Computed values

According to DFT (LDA), AgCaClTe in R$\bar{3}$m, #166 has a harmonic average of the effective mass of holes over crystal directions of 0.477 m₀.
According to HISS, Ag2FeGeSe4 in Pmn21 (remark: not the ground state) has a harmonic average of the effective mass of holes over crystal directions of 0.395 m₀ and a highest spin magnetic moment among all atomic sites of 3.636 μB.
According to BEEF-vdW, In4SnS4 in Pa-3 has a harmonic average of the effective mass of holes over crystal directions of 0.513 m₀.
According to TASK, Sr5Bi2OS in P4/mmm has a harmonic average of the effective mass of holes over crystal directions of 0.310 m₀.
According to rVV10, BrClFH3Sn in Pnma, No. 62 has a harmonic average of the effective mass of holes over crystal directions of 3.033 m₀.
At the DFT-r2SCAN level, AsGe$_{2}$P$_{2}$SbZn$_{2}$ in P1, #1 shows a harmonic average of the effective mass of holes over crystal directions of 0.140 m₀.
According to DFT-HSE06, Ca$_{3}$F$_{2}$Sn in Cmcm, #63 (at p = 0.5 GPa) (remark: doubtful) has a harmonic average of the effective mass of holes over crystal directions of 1.591 m₀.
At the HSE06+D3(BJ) level, C$_{14}$H$_{18}$Br$_{2}$N$_{2}$Pd in P$\bar{1}$, #2 (at p = 6 GPa) (remark: doubtful) shows a harmonic average of the effective mass of holes over crystal directions of 3.640 m₀.
At the DFT-PBEsol level, LaInAl2O6 in R32 (remark: doubtful) shows a harmonic average of the effective mass of holes over crystal directions of 1.707 m₀.
At the DFT-r2SCAN level, Cd$_{3}$S$_{2}$Se$_{4}$Zn$_{3}$ in Pm, #6 shows a harmonic average of the effective mass of holes over crystal directions of 0.344 m₀.
At the HSE03 level, C$_{10}$H$_{8}$I$_{2}$N$_{2}$Pt in C2/c, #15 (at p = 6 GPa) (remark: doubtful) shows a harmonic average of the effective mass of holes over crystal directions of 1.713 m₀.
According to rVV10, C$_{9}$H$_{4}$Cl$_{3}$IO in P$\bar{1}$, #2 (at p = 1.5 GPa) has a harmonic average of the effective mass of holes over crystal directions of 2.351 m₀.
According to DFT-r2SCAN, CdLaPS in R$\bar{3}$m, #166 (sheared by +5.4% between the [0001] and [1$\bar{1}$00] axes) has a harmonic average of the effective mass of holes over crystal directions of 0.786 m₀, a strain energy of 7.212 meV atom⁻¹ and a τ of 1.711 GPa.
At the DFT (LDA) level, Mo$_{2}$O$_{8}$Zr in P$\bar{3}$m1, #164 (at p = 3 GPa) shows a harmonic average of the effective mass of holes over crystal directions of 2.237 m₀.
According to DFT-PBEsol, Cd$_{3}$Pb$_{3}$SSe$_{5}$ in P3m1, #156 (remark: doubtful: the gap is so narrow that the bands may be inverted) has a harmonic average of the effective mass of holes over crystal directions of 0.390 m₀.
At the WC level, chalcopyrite MgSiN2 in I-42d shows a harmonic average of the effective mass of holes over crystal directions of 1.433 m₀.